{"compound": "clean, distorted cubic TaN(100) surface", "system": "surface Ta atom (bonded to 5 N, and to Cl of the adsorbate; 0.6 Å below the adsorbate-free surface's top heavy atom; one of 3 alike) beside intact adsorbed SiCl4, at a coverage of 0.65/nm²", "method": "r2SCAN ΔSCF on r2SCAN+rVV10 geometries", "remark": "its lab check passed, but had no case like this; the thin slab distorts; the surface is metastable, as it has a lower form; partly dissociated, with a bond stretched by over 18%; the slab is probably too thin, so it may be 0.4 eV off; its calibration, in a metal, may not carry over; at best metastable, as a reacted form is lower", "BE(Ta 4f7/2) relative to the Fermi edge with single-line experimental calibration [eV]": 23.90}
{"compound": "orthorhombic NiSi", "space_group": "Pnma, orthorhombic", "system": "O trapped at a vacancy of Si", "method": "RPBE on rescaled r2SCAN geometries", "remark": "not checked against measurements", "log₁₀(N_vac/N_host) for a trapped O fraction of 0.5 at T = 100 °C": -12.7, "log₁₀(N_vac/N_host) for a trapped O fraction of 0.5 at T = 400 °C": -7.1, "log₁₀(N_vac/N_host) for a trapped O fraction of 0.5 at T = 800 °C": -4.5}
{"compound": "interstitial Si near the interface of Si4O5N2 on Si(001)", "system": "1.6 Å into the Si from interface 1, bonded to 1 N + 1 O + 1 Si at charge +2, bonded to 2 Si at charge -1", "method": "r2SCAN", "remark": "one site in one model; shallow levels aren't counted; the defect moves or rebonds away from this site", "Fermi-level-independent charge state within the band gap of Si [e]": 0.00}
{"compound": "O_i point defect near the interface of a-Al2O3 on a-In3GaZn2O8", "system": "2.7 Å into the amorphous In3GaZn2O8 from interface 1, bonded to 1 In + 1 O + 1 Zn at charge +1, bonded to 2 Ga + 1 In at charge -2, Fermi level at the VBM of amorphous In3GaZn2O8, against O2 molecules", "method": "r2SCAN", "remark": "one site in one model; its depth differs with its charge; not checked against measurements", "ΔE_f, charge state +1 [eV]": 0.39}
{"compound": "Zn/Ti co-substituted GaN in the layered hexagonal phase, kept flat, with cation-site fractions of 16.7% and 16.7%, respectively", "system": "pinned to the wurtzite polymorph's (0001) surface mesh, biaxial in-plane strain of +2%, cation disorder from a single Ga32Zn8Ti8N48 SQS", "method": "r2SCAN+rVV10", "average effective coordination number of Ga": 3.3, "average first-shell bond length of Ga [Å]": 1.902, "average effective coordination number of Zn": 3.3, "average first-shell bond length of Zn [Å]": 1.963, "average effective coordination number of Ti": 3.8, "average first-shell bond length of Ti [Å]": 1.929}
{"compound": "Si-Si bond oxidation in an aqueous medium with HO2⁻ as the oxidant (silicon represented by a SiF3-SiH2OH cluster)", "system": "1 M etchant, +3 explicit H2O, multi-step oxidation", "method": "ωB97M-V/SMD//B3LYP-D4", "remark": "this method missed its lab check", "gas-phase electronic energy component of the Gibbs free energy of activation at 25 °C [kJ/mol]": 117.8, "contribution of implicit solvation to the free energy of activation at 25 °C [kJ/mol]": -35.4, "vibrational zero-point term in the activation Gibbs energy at T = 25 °C [kJ/mol]": -16.3, "thermal enthalpy correction to ΔG‡ (excluding ZPE) at 25 °C [kJ/mol]": -2.6, "entropic barrier −TΔS‡ at 25 °C [kJ/mol]": 2.7}
{"compound": "tetragonal Nb4N3", "space_group": "I4/mmm, tetragonal", "system": "Si diffusing by the vacancy mechanism, replacing niobium, with a niobium-site vacancy as its partner", "method": "r2SCAN", "remark": "this method missed its lab check", "activation energy for diffusion with a frozen-in vacancy concentration [eV]": 3.02}
{"compound": "aqueous reaction H3PO4 + Mo(O)2(OH)(NHMo(O)2(OH)) → P(O)(OH)2(OMo(O)2(OH)) + Mo(O)2(OH)(NH2)", "system": "non-ionized species at 1 mol·L⁻¹ in pure water, solvent not modeled explicitly", "method": "DLPNO-CCSD(T)/CBS//B3LYP-D4 plus ωB97M-V/SMD solvation", "remark": "checked against only a few measurements", "ΔG_rxn at 25 °C [kJ/mol]": -65.5}
{"compound": "amorphous In-Ga-Zn oxide (In:Ga:Zn = 3:2:1)", "system": "O atom (bonded to 1 In, 1 Ga and 1 Zn; to 2 In, 1 Ga and 1 Zn without the defect; 2.47 Å from the defect) at interstitial H (charge -1; as a hydroxyl; nearest metals Ga at 2.5 Å, Ga at 2.6 Å, Ga at 2.6 Å, In at 2.8 Å and In at 2.8 Å)", "method": "HSE06 on r2SCAN geometries", "remark": "such values missed their lab check; a learned potential made the glass; it may ionize in a larger cell; metals trap two of the electrons, and in HSE06 such forms are almost never as stable as charge +1; includes a lasting rearrangement of the glass", "C_Q(¹⁷O) [MHz]": 3.86}
{"compound": "NbB2", "space_group": "P6/mmm", "system": "Hf on Nb's site", "method": "r2SCAN", "remark": "not checked against measurements; the ideal crystal is unstable in this method", "solution energy of Hf relative to bulk Hf and bulk Nb [eV]": -0.93}
{"compound": "Bi_5 on clean TaC(100)", "system": "lowest in energy among the heaped or upright isomers", "method": "r2SCAN+rVV10", "shortest Bi-Bi distance in the cluster [Å]": 3.15, "d_min(C_surf) [Å]": 2.66, "cluster net charge from Bader analysis [e]": -0.18, "net Hirshfeld spin moment of the cluster [μ_B]": 0.0, "cluster adhesion energy referenced to the unrelaxed gas-phase cluster in its supported shape (positive means bound) [eV]": 6.23}
{"compound": "lanthanum-doped Hf0.75Zr0.25O2 in the polar Pca2_1 phase, La on 12.5% of cation sites with compensating V_O on 3.12% of O sites", "system": "zero pressure, single Hf21Zr7La4O62 SQS realization, lowest switching path found with all atoms free to move independently, 32 f.u.", "method": "LDA", "remark": "not checked against measurements", "switching barrier E_b [meV per formula unit]": 81.0}
{"compound": "the gas-phase dissociative ionization e⁻ + WF5(NiPr2) → WF5 + NiPr2⁺ (rearranged) + 2 e⁻", "method": "PBE0-D3(BJ)//ωB97X-D3(BJ)", "remark": "not checked against measurements", "thermodynamic threshold (T = 0 K) [eV]": 7.61}
{"compound": "Ta3N5 with an amorphous structure", "system": "reaction Ta-N + HBr → Ta-Br + H-N of one molecule with one Ta-N bond, breaking one 1.9 Å bond, chosen for its low saddle-point energy, between an attacked Ta with 6 N ligands and a leaving N linking 2 Ta at an angle of 145°", "method": "rev-vdW-DF2 on r2SCAN+rVV10 geometries", "remark": "the same calculation in r2SCAN+rVV10 missed its lab check on reaction energies; a learned potential made the glass; other bonds change too; the search is unsure in glasses with a metal; the molecule splits at another bond first; the attacked bond doesn't fully break", "Δ_rE relative to the infinitely separated molecule and glass, negative if exoergic [eV]": 0.11}
{"compound": "cubic diamond (C)", "system": "substitutional Y (Y_C), charge +2, spin 3/2, about C3v symmetry, nucleus: C with 4 C at 1.52 to 1.55 Å, 2.21 Å from the atom with the most spin, mean of 3 alike", "method": "HSE06", "remark": "the ground state is unsure", "carbon-13 contact hyperfine coupling [MHz]": 8.80, "¹³C anisotropic hyperfine parameter b (A∥ = a + 2b) [MHz]": 1.61, "N↑ − N↓ in the atom's Voronoi cell [electrons]": 0.035, "integrated s spin density inside the atomic PAW sphere [electrons]": 0.004, "local p-channel spin population (PAW-sphere projection) [electrons]": 0.020}
{"compound": "monoclinic HfO2", "system": "Ca-on-Hf substitution neighboring a Ta-on-Hf substitution (Ca_Hf–Ta_Hf), charge -2, spin 1/2, about C1 symmetry, nucleus: Hf with 7 O at 2.06 to 2.25 Å, 3.43 Å from the atom with the most spin", "method": "HSE06", "remark": "hardly checked against measurements for such a metal; the isotropic part lacks core polarization", "¹⁷⁷Hf A-tensor eigenvalue of smallest magnitude [MHz]": 9.19, "principal component of A(¹⁷⁷Hf) with the second-largest magnitude [MHz]": 9.42, "¹⁷⁷Hf principal hyperfine coupling constant (largest in magnitude) [MHz]": 10.3}